With RPBE//r2SCAN+rVV10, we obtain for the reaction O-H* + Sn(NMe2)4 → O-Sn(NMe2)3* + HNMe2 (first ligand exchange) on Si(100)-(2×1) with one OH and one H per dimer, all OH on the same side of the dimer row (slab model with a 1.18 nm² lateral cell) (remark: r2SCAN+rVV10 missed its lab check on barriers; a lower path may exist) an activation energy from the adsorbed state of 0.23 eV, a ΔE_TS with reactants at infinite separation as reference of 0.47 eV, a reverse activation barrier measured from the adsorbed final state of 0.38 eV and a maximum uphill energy along the full pathway through desorption, from any state to any later one of 0.47 eV.
Calculations on the etch step *InBr + Br2(g) → *InBr-Br + Br (on 1 As), where Br is shared with In (Br2 splitting its Br-Br bond; once the site has reacted with 1 Br2) on clean InAs(110) surface (periodic surface cell, 1.57 nm² in area) with RPBE//r2SCAN+rVV10 (remark: not checked against measurements; a barrierless path may exist; a higher saddle may lie on the way; a lower path may exist; the saddle covers only a later part of the step) yield a reaction barrier with respect to the path's starting point of 0.24 eV and a saddle-point energy relative to the separated reactants of -1.39 eV.
Calculations on the reaction In (adatom) + Si (top layer) → In (top layer) + Si (adatom) (an adatom's exchange into the top layer) on clean Si(001)-2×1, strained by +3.0% in its plane (2.51 nm² cell) with RPBE//r2SCAN+rVV10 (remark: not checked against measurements; a bare dimer is flat rather than buckled in some state; a structure isn't fully relaxed; its electronic state is in doubt; on this stretched face a flat dimer may be lower) yield a forward activation energy of 1.94 eV and a reverse activation barrier E_a(rev) of 0.98 eV.
Calculations on the reaction O-Ni(C5H5)* + N2H4 → O-Ni(NHNH2)* + CpH (co-reactant's ligand exchange; following O-H* + NiCp2 → O-Ni(C5H5)* + CpH; the grafted Ni is bonded to one O of the surface) on hydroxylated (101) surface of α-cristobalite SiO2, 4.9 OH nm⁻², all single silanols (slab model with a 1.63 nm² lateral cell) with ωB97M-V//r2SCAN+rVV10 (remark: r2SCAN+rVV10 missed its lab check on barriers) yield an activation energy from the adsorbed state of 1.90 eV, a ΔE_TS with reactants at infinite separation as reference of 0.68 eV, a reverse activation barrier measured from the adsorbed final state of 0.10 eV and a maximum uphill energy along the full pathway through desorption, from any state to any later one of 1.90 eV.
With r2SCAN+rVV10, we obtain for the reaction TiCl4 → TiCl3* + Cl* (dissociative adsorption) on O(2×1)/W(110) (θ = 0.50 ML, threefold hollow) (slab model with a 1.13 nm² lateral cell) (remark: this method missed its lab check on barriers; no saddle was found) a barrier height with respect to the start of the path of 0.00 eV.
Calculations on the reaction GaCl2* → GaCl* + Cl* (decomposition of an adsorbed fragment; the group's Cl moves to a surface N atom that is two bonds from its site, and its Ga atom bonds to a surface Ga atom that is three or more bonds from its site) at two bonded surface atoms (Ga-H and N-GaCl2) on otherwise clean GaN(10-10) surface (slab model with a 1.32 nm² lateral cell) with HSE06-D3(BJ)//r2SCAN+rVV10 (remark: r2SCAN+rVV10 missed its lab check on barriers; a higher saddle may lie on the way; a spin crossing wasn't calculated; the surface rearranged as it relaxed) yield a forward activation energy of 3.06 eV and a reverse activation barrier E_a(rev) of 0.65 eV.
With HSE06-D3(BJ)//r2SCAN+rVV10 with a ωB97M-V cluster correction, we obtain for the etch step (*Ge)GeBr3 + HCl(g) → *GeH + GeBr3Cl(g) (HCl breaking the last Ge-Ge back bond) on Ge(111), with one H on each top Ge atom (1.25 nm² cell) (remark: r2SCAN+rVV10 missed its lab check on barriers; a barrierless path may exist) an activation energy from the adsorbed state of 2.67 eV, a saddle-point energy relative to the separated-reactant asymptote of 2.42 eV, an E(TS) − E(adsorbed products) of 2.29 eV and a largest forward energy span between any two states of the reaction profile, including desorption of 2.67 eV.
Calculations on the reaction O-AlMe2* + H2O → O-AlMe(OH)* + CH4 (co-reactant's ligand exchange; following O-H* + AlMe3 → O-AlMe2* + CH4; the grafted Al is bonded to one O and one OH of the surface) on hydroxylated monoclinic HfO2(-111), with 2.3 terminal OH and 2.3 bridging OH per nm² (simulation box cross-sectional area: 1.31 nm2) with HSE06-D3(BJ)//r2SCAN+rVV10 (remark: r2SCAN+rVV10 missed its lab check on barriers; a higher saddle may lie on the way; the barrier may be largely the molecule's release from another site) yield an activation energy from the adsorbed state of 1.04 eV, a saddle-point energy relative to the reactant asymptote of -0.30 eV and an E(TS) − E(adsorbed products) of 2.18 eV.
Calculations on the ligand transfer F* + AlCl2(CH3) → Cl* + AlFCl(CH3), which hands Cl to a top Hf atom (originally bonded to 6 F) on HfF4(100) (1.52 nm² cell) with RPBE//r2SCAN+rVV10 (remark: r2SCAN+rVV10 missed its lab check on barriers) yield a reaction barrier with respect to the path's starting point of 0.28 eV, a saddle-point energy relative to the separated reactants of 0.01 eV, a reverse reaction barrier with the products still adsorbed of 0.09 eV and an effective activation energy E_a,eff (largest uphill climb from any state to a later one, desorption included) of 0.40 eV.
With PBE0-D3(BJ) on r2SCAN+rVV10 geometries, we obtain for the reaction In-O + H2 → In-H + H-O of one molecule with one In-O bond in amorphous InGaZnO4 (at one 2.09 Å bond picked for a low transition state, with the attacked In bonded to 5 O, and the leaving O to 1 Zn and 2 In at angles of 93° and 132° to the bond) (remark: barely checked against measurements; a learned potential made the glass; other bonds change too; probably about 0.2 eV too low, to judge by coupled cluster on molecules; the search is unsure in glasses with a metal; reducing the cations instead may be far more favourable) a barrier to reaction from the molecule's energetically most favourable state beside the bond of 0.24 eV.
With r2SCAN on r2SCAN+rVV10 geometries, we obtain for the reaction Hf-O + H2S → Hf-SH + H-O of one molecule with one Hf-O bond in amorphous-phase HfSiO4 (for the bond that gave the lowest TS in the search) (remark: barely checked against measurements; a learned potential made the glass; probably about 0.2 eV too low, to judge by coupled cluster on molecules; the search is unsure in glasses with a metal; the attacked bond doesn't fully break; a higher saddle may lie on the way) a barrier to reaction from the molecule's energetically most favourable state beside the bond of 0.72 eV.
Calculations on the reaction SiH3(NiPr2) → SiH3* + NiPr2* (dissociative adsorption) on AlN(10-10) clean surface (slab model with a 0.93 nm² lateral cell) with rev-vdW-DF2//r2SCAN+rVV10 (remark: r2SCAN+rVV10 missed its lab check on barriers; a barrierless path may exist; a lower path may exist) yield an activation energy from the adsorbed state of 0.47 eV, a ΔE_TS with reactants at infinite separation as reference of -0.96 eV, a reverse activation barrier E_a(rev) of 1.04 eV and a maximum uphill energy along the reaction pathway, from any state to any later one of 0.47 eV.
With rev-vdW-DF2//r2SCAN+rVV10, we obtain for the ligand transfer Cl* + Zn(C2H5)2 → C2H5* + ZnCl(C2H5), which hands C2H5 to a top Mg atom (originally bonded to 5 Cl) on MgCl2(10-14) facet (periodic surface cell, 1.56 nm² in area) (remark: r2SCAN+rVV10 missed its lab check on barriers; a lower path may exist; the saddle may be that of another motion) an activation energy from the adsorbed state of 1.52 eV, a saddle-point energy relative to the separated reactants of 1.03 eV and a reverse reaction barrier with the products still adsorbed of 0.37 eV.
With rev-vdW-DF2//r2SCAN+rVV10, we obtain for the etch step (*N)2(*NH)Si(OH) + HCl(g) → (*N)2(*NH)SiCl + H2O(g) (HCl replacing OH) on β-Si3N4(0001) with NH2 and NH coverages of 6.0 and 6.0 nm⁻² (simulation box with 1.50 nm² in-plane area) (remark: r2SCAN+rVV10 missed its lab check on barriers; a higher saddle may lie on the way; a proton is already shared or passed in the adsorbed state) an activation energy from the adsorbed state of 2.25 eV.
With HSE06-D3(BJ)//r2SCAN+rVV10, we obtain for the etch step F(g) → F (on the site's own C), with the surface's C-C parted (the first reaction of F• near the C-C back bond of (*C)2(*CF)CF) on diamond(100)-2×1 with two F per surface dimer, one on each atom (periodic surface cell, 1.01 nm² in area) (remark: this method missed its lab check on barriers; another bond may react more easily; semilocal DFT tends to lower or remove radicals' barriers) an activation energy from the adsorbed state of 2.82 eV, a saddle-point energy relative to the separated reactants of 2.80 eV and a barrier height for the reverse reaction of 1.30 eV.
Calculations on the ligand transfer F* + Ga(NMe2)3 → NMe2* + GaF(NMe2)2, which hands NMe2 to a top Al atom (originally bonded to 5 F) on α-AlF3(01-12), 5c site (periodic surface cell, 1.92 nm² in area) with rev-vdW-DF2//r2SCAN+rVV10 (remark: r2SCAN+rVV10 missed its lab check on barriers; a higher saddle may lie on the way; a lower path may exist; the saddle may be that of another motion) yield an activation energy from the adsorbed state of 1.62 eV, a saddle-point energy relative to the separated reactants of -1.24 eV and a reverse reaction barrier with the products still adsorbed of 0.70 eV.
With HSE06-D3(BJ)//r2SCAN+rVV10, we obtain for the ligand transfer F* + TiCl4 → Cl* + TiFCl3, which hands Cl to a top Zr atom (originally bonded to 6 F; already with 2 Cl in place of as many F) on (100) crystal plane of beta-phase ZrF4, as a surface (periodic surface cell, 1.54 nm² in area) (remark: r2SCAN+rVV10 missed its lab check on barriers; a higher saddle may lie on the way; other bonds change too; the barrier may be largely the molecule's release from another site; the saddle may be that of another motion) an activation energy from the adsorbed state of 0.39 eV, a saddle-point energy relative to the separated reactants of -0.38 eV, a reverse barrier from an intermediate of 0.63 eV and an effective activation energy E_a,eff (largest uphill climb from any state to a later one, desorption included) of 1.15 eV.
With PBE0-D3(BJ) on r2SCAN+rVV10 geometries, we obtain for the reaction Si-O + H2 → Si-H + H-O of one molecule with one Si-O bond in amorphous La2Si2O7 (mean over 3 typical bonds) (remark: barely checked against measurements; a learned potential made the glass; probably about 0.2 eV too low, to judge by coupled cluster on molecules; the search is unsure in glasses with a metal; at some sites the attacked bond doesn't fully break; includes the molecule's move from another atom, where it may react more easily) a barrier to reaction from the molecule's energetically most favourable state beside the bond of 1.98 eV.
With ωB97M-V//r2SCAN+rVV10, we obtain for the ligand transfer O* + SOF2 → O-SOF* + F*, which hands F to a top Zn atom (originally bonded to 3 O) on clean (10-10) facet of wurtzite-structure ZnO (periodic surface cell, 1.34 nm² in area) (remark: not checked against measurements) an activation energy from the adsorbed state of 0.57 eV, a saddle-point energy relative to the separated reactants of -0.34 eV and a barrier height for the reverse reaction of 1.99 eV.
Calculations on the reaction H* + H* → H2(g) (recombinative desorption) at the two atoms of the upper terrace's last dimer (Si-H and Ge-H) on H-covered Si(001)-2×1 with rebonded SB steps (4.73 nm² cell) with HSE06-D3(BJ)//r2SCAN+rVV10 with a CCSD(T) cluster correction (remark: r2SCAN+rVV10 missed its lab check on barriers) yield a forward activation energy of 2.43 eV and a reverse activation barrier measured from the adsorbed final state of 0.69 eV.
With r2SCAN+rVV10, we obtain for the etch step HBr(g) → Br (on 1 Y) + H (on 1 O) (HBr splitting its H-Br bond, starting over Y and O) on hydroxylated bixbyite Y2O3(111), with 3.1 bridging OH per nm² (periodic surface cell, 1.94 nm² in area) (remark: not checked against measurements; no saddle was found) a reaction barrier with respect to the path's starting point of 0.00 eV.
With rev-vdW-DF2//r2SCAN+rVV10, we obtain for the reaction H2S(g) → SH* + H* (dissociative adsorption) at two atoms of one trimer (bare As and bare As) on bare GaAs(111)B-(2×2) (slab model with a 1.66 nm² lateral cell) (remark: r2SCAN+rVV10 missed its lab check on barriers) an activation energy from the adsorbed state of 1.57 eV, a ΔE_TS with reactants at infinite separation as reference of 1.34 eV and a maximum uphill energy along the reaction pathway, from any state to any later one of 1.57 eV.
With RPBE//r2SCAN+rVV10, we obtain for the reaction O-H* + TaCl5 → O-TaCl4* + HCl (first ligand exchange) on hydroxylated (0001) surface of hexagonal La2O3 with 10.0 OH groups per nm² (slab model with a 1.20 nm² lateral cell) (remark: r2SCAN+rVV10 missed its lab check on barriers; a higher saddle may lie on the way; other bonds change too; the saddle covers only a later part of the step; the saddle may be that of another motion) an activation energy from the adsorbed state of 0.86 eV and a maximum uphill energy along the full pathway through desorption, from any state to any later one of 0.86 eV.
With r2SCAN+rVV10, we obtain for the reaction O-H* + InMe3 → O-InMe2* + CH4 (first ligand exchange) on 4H-SiC(0001), with one OH on each top Si atom (simulation box cross-sectional area: 0.98 nm2) (remark: this method missed its lab check on barriers; on the hexagonally stacked one of this polytype's two terraces) an activation energy from the adsorbed state of 0.54 eV, a saddle-point energy relative to the reactant asymptote of -0.17 eV, an E(TS) − E(adsorbed products) of 1.76 eV and a maximum rise in energy from any state to a later one on the full reaction and desorption profile of 0.54 eV.
With PBE0-D3(BJ) on r2SCAN+rVV10 geometries, we obtain for the reaction Si-OH + HBr → Si-Br + H2O of one molecule with one Si-OH bond in amorphous SiO2 with one OH group per six Si atoms (Si36O75H6 model) (for the bond that gave the lowest TS in the search) (remark: barely checked against measurements; the glass is a bond-switching model; probably about 0.2 eV too low, to judge by coupled cluster on molecules) a barrier to reaction from the molecule's energetically most favourable state beside the bond of 0.74 eV.
Calculations on the reaction N-Ta(NtBu)(NEt2)2* + NH2 → N-Ta(NtBu)(NEt2)(NEtCHMe)* + NH3 (hydrogen abstraction by a radical; following N-H* + Ta(NtBu)(NEt2)3 → N-Ta(NtBu)(NEt2)2* + HNEt2; the grafted Ta is bonded to one N of the surface) on θ-phase TaN(0001) with one monolayer of NH occupying the lattice sites of the next N layer (slab model with a 0.89 nm² lateral cell) with rev-vdW-DF2//r2SCAN+rVV10 (remark: not checked against measurements; its electronic state is in doubt) yield an activation energy from the adsorbed state of 0.02 eV and a reverse activation barrier measured from the adsorbed final state of 1.00 eV.
With HSE06-D3(BJ)//r2SCAN+rVV10, we obtain for the reaction O-H* + AlMe2(OiPr) → O-AlMe(OiPr)* + CH4 (first ligand exchange) on hydroxylated monoclinic ZrO2(-111) surface bearing 4.5 bridging OH per nm² (simulation box cross-sectional area: 1.33 nm2) (remark: r2SCAN+rVV10 missed its lab check on barriers) an activation energy from the adsorbed state of 0.69 eV, a saddle-point energy relative to the reactant asymptote of -2.71 eV and an E(TS) − E(adsorbed products) of 1.68 eV.
Calculations on the etch step *NiBr + *Br → NiBr2(g) (the Ni is an adatom, and takes Br from the terrace) on (111) surface of nickel carrying 4.8 Br per nm² on the terrace (periodic surface cell, 0.83 nm² in area) with rev-vdW-DF2//r2SCAN+rVV10 (remark: not checked against measurements; another form of the site takes a further ligand with no barrier) yield a barrier height of 0.03 eV and a reverse reaction barrier with the products still adsorbed of 0.58 eV.
With rev-vdW-DF2//r2SCAN+rVV10, we obtain for the reaction O-H* + (O)2WF4* → (O)3WF3* + HF (later ligand exchange; following O-H* + WF6 → O-WF5* + HF and then O-H* + O-WF5* → (O)2WF4* + HF; the grafted W is bonded to two O and one OH of the surface) on hydroxylated Al2O3(0001) of the α phase, with 15.3 bridging OH groups per nm² (simulation box cross-sectional area: 1.37 nm2) (remark: r2SCAN+rVV10 missed its lab check on barriers) an activation energy E_a of 0.63 eV, an E(TS) − E(adsorbed products) of 0.26 eV and a maximum rise in energy from any state to a later one on the full reaction and desorption profile of 0.85 eV.
Calculations on the reaction Si-Si + NH3 → Si-NH2 + H-Si of one molecule with one Si-Si bond in Si40O70 model of amorphous SiOₓ with x = 1.75 (typical-bond average, N = 3) with r2SCAN+rVV10 (remark: barely checked against measurements; the glass is a bond-switching model; probably about 0.2 eV too low, to judge by coupled cluster on molecules; many such bonds gave no path; at some sites the search may have missed a lower form; at some sites it includes the molecule's move from another atom, where it may react more easily) yield a barrier to reaction from the molecule's energetically most favourable state beside the bond of 2.93 eV.
With rev-vdW-DF2//r2SCAN+rVV10, we obtain for the etch step *GaF + HF(g) → *GaF-F + H (on 1 P) (HF splitting its H-F bond; once the site has reacted with 1 HF) on bare GaP(110) (1.25 nm² cell) (remark: not checked against measurements) an activation energy from the adsorbed state of 1.32 eV and a saddle-point energy relative to the separated reactants of 0.39 eV.
With rev-vdW-DF2//r2SCAN+rVV10, we obtain for the reaction GeH4(g) + H* → GeH3* + H2(g) (exchange with a surface group; the molecule's H atom bonds to the surface group's H atom, and the rest of the molecule stays on the surface) at a surface N adatom on H-terminated InN(0001)-(2×2) with N adatoms (slab model with a 1.30 nm² lateral cell) (remark: not checked against measurements) an activation energy from the adsorbed state of 1.53 eV, a ΔE_TS with reactants at infinite separation as reference of 1.28 eV, a reverse barrier from an intermediate of 2.11 eV and a maximum uphill energy along the full pathway through desorption, from any state to any later one of 1.53 eV.